First-principles data

We ran r2SCAN+rVV10 on the Si_3≡Si• defect near the interface of SiO2 on Si-strained Si0.75Ge0.25(001) (0.8 Å into the Si0.75Ge0.25 from interface 2, total charge 0, reaction: Si• + H2 → Si-H + H) (remark: one path at one site in one model; the released atom ends up bonded, not free; an end point may not be fully relaxed; the path dips below its end; the same calculation in HSE06 missed its lab check) and found that its energy of the reaction-path end point relative to the neutral dangling bond and H2 at infinite separation is 0.38 eV.
We ran r2SCAN meta-GGA on an extra Al atom in amorphous WSi2 (relaxed from the largest voids, mean over sites) (remark: a learned potential made the glass) and found that its QB(Al) at the TS of the lowest-Ea hop is 1.92 e, its Bader volume of Al at the transition state of the easiest hop is 6.4 Å^3, its local magnetic moment of Al at the transition state of the lowest-barrier jump is 0.0 μ_B and its first-neighbor distance of Al at the saddle of the hop with the lowest activation energy is 2.43 Å.
When the reaction O-H* + Hf(MeCp)2Me2 → O-Hf(MeCp)Me2* + MeCpH (Hf(MeCp)2Me2 = dimethylbis(methylcyclopentadienyl)hafnium) on a-Ta2O5 slab with 4.7 surface OH per nm² (1.27 nm² cell) is calculated with optB88-vdW//r2SCAN+rVV10 (remark: not checked against measurements; one patch of a glass that a learned potential made; the slab has a lower form), the reaction energy with the products still adsorbed, referenced to the separated reactants is -1.75 eV, the ΔEr for non-interacting reactants going to non-interacting products is -0.93 eV and the product desorption energy is 0.82 eV.
When an unsupported ultrathin film of rutile-phase SnO2 (P42/mnm) consisting of 16 cation planes parallel to (001) (bare) is calculated with r2SCAN+rVV10 (remark: not checked against measurements; the k-mesh can miss a band edge), the VBM depth below the mean vacuum level of the two faces is 6.62 eV, the EA (average of both surfaces) is 5.42 eV and the calculated VBM–CBM gap (counting any surface states) is 1.20 eV.
When a free pair of neutral calcium and silver atoms (lowest electronic state found, classical scattering by the repulsive part of the potential, Ag striking Ca at rest, by laboratory energy) is calculated with scalar-relativistic r2SCAN (remark: not checked against measurements), the −(1/N)(dE/dx)_n at E = 369 eV is 593 eV Å², the −(1/N)(dE/dx)_n at E = 1107 eV is 1090 eV Å², the −(1/N)(dE/dx)_n at E = 3691 eV is 1990 eV Å² and the −(1/N)(dE/dx)_n at E = 11074 eV is 2990 eV Å².
We ran scalar-relativistic Hartree-Fock on a free pair of neutral neon and lanthanum atoms (lowest electronic state found, head-on collision, by centre-of-mass energy) (remark: not checked against measurements) and found that its distance of closest approach at 1000 eV is 0.510 Å and its distance of closest approach at 3000 eV is 0.3408 Å.
When lead-site arsenic in macedonite (PbTiO3) is calculated with HSE06 hybrid DFT (remark: a further charge may be stable; this method missed its lab check), the maximum stable charge state, q_max is 1 e and the lowest thermodynamically stable charge state is 0.00 e.
When an N dangling bond bonded to three Al in the Al2O3/Al0.25Ga0.75N(0001) interfacial region (1.3 Å into the Al0.25Ga0.75N from interface 2, the N face, (000-1), of Al0.25Ga0.75N against Al2O3) is calculated with HSE06 hybrid DFT (remark: one site in one model; this method failed its lab check on Si and SiC), the +1/0 trap level above the Al0.25Ga0.75N valence band edge is 0.66 eV and the 0/-1 trap level above the Al0.25Ga0.75N valence band edge is 1.50 eV.
We ran HSE06 hybrid DFT on a Si dangling bond (backed by three O) with added Cl near the interface of nitrided SiO2 on Si(001) (5.9 Å into the amorphous SiO2 from interface 1) (remark: one site in one model; the site was built around H, so may be tight; a lower structure may be missing; not checked against measurements) and found that its passivation energy relative to Cl2 molecules (negative if exothermic) with the Fermi level at Si midgap is -2.37 eV and its passivation energy with HCl, releasing 1/2 H2 (negative if exothermic, Fermi level at Si midgap) is -1.39 eV.
When the W_Si substitutional defect at the coincidence-site-lattice interface of Si-terminated CoSi2(111) with β-phase Si3N4(0001) (most stable site, one solute atom per 0.49 nm², matched at 4:1 surface cells, rotated by 0°, Si3N4 strained by -1.2% and -1.2%) is calculated with r2SCAN meta-GGA (remark: an idealized interface, with no sites tried inside the Si3N4), the shortest W–Co interatomic distance involving the solute is 2.32 Å, the shortest W–Si interatomic distance involving the solute is 2.69 Å, the net Bader charge of the W solute is 0.86 e and the Voronoi polyhedral volume of the W solute atom is 14.0 Å^3.
We ran r2SCAN meta-GGA on the tin–vacancy complex (Sn_Si–V_O) in low quartz (SiO2) (net spin 1 μB at charge -1 and 0 μB at charge -2) (remark: the same atoms are lower as another defect; such values missed their lab check) and found that its reorganisation energy λ for q = -1, starting at the q = -2 equilibrium geometry is 1.24 eV, its Huang–Rhys factor on the q = -1 potential energy surface, starting from the q = -2 structure is 45, its accepting-mode phonon energy ħΩ for charge state -1, along the -1/-2 configuration coordinate is 22 meV, its reorganisation energy λ for q = -2, starting at the q = -1 equilibrium geometry is 1.25 eV, its Huang–Rhys factor on the q = -2 potential energy surface, starting from the q = -1 structure is 41 and its accepting-mode phonon energy ħΩ for charge state -2, along the -1/-2 configuration coordinate is 24 meV.
When the gas-phase ion-pair formation e⁻ + ZrCl4(py) → ZrCl3(py)⁺ + Cl⁻ + e⁻ (py: pyridine) is calculated with PBE0-D3(BJ)//ωB97X-D3(BJ) (remark: not checked against measurements), the thermodynamic threshold (T = 0 K) is 6.76 eV.